Computed values

r2SCAN meta-GGA gives tetragonal NiPtSn2Sr in P4/nmm a volume of 22.1 Å³ per atom.